Calculated properties

gaseous PtF4, name: platinum tetrafluoride by G0W0@ωB97X-D3(BJ)//ωB97X-D3(BJ) (remark: not checked against measurements) → ionization energy of occupied level 25, counted from the highest, degenerate levels grouped 38.5 eV